- orthorhombic ZrTaCo<sub>2</sub>Ni<sub>2</sub> (space group #44): WC (remark: doubtful: it includes the strain energy of another functional's geometry) alloy formation enthalpy from the F-43m parent compounds ZrTaCo<sub>4</sub> and ZrTaNi<sub>4</sub> -3.495 meV per atom